Q: What does r2SCAN meta-GGA give for palladium-site nickel in orthorhombic PdSi (1 in every 16 substituted)?
A: The substitution energy is 0.3 eV.

Task: estimate the HSE06 hybrid DFT result for ruthenium-site manganese in PRu2SiSr (space group I4mm, #107) (1 in every 10 substituted) (remark: doubtful).
Answer: substitution energy 1.5 eV

Task: estimate the TM result for germanium-site gallium in AuCaGeY (space group F-43m, #216) (1 in every 8 substituted) (remark: doubtful: it includes the strain energy of another functional's geometry).
Answer: substitution energy 0.3 eV

Task: estimate the r2SCAN+rVV10 result for zinc-site aluminum in CdCs4Pb2Zn (space group C2/m, #12) (1 in every 4 substituted).
Answer: substitution energy 0.5 eV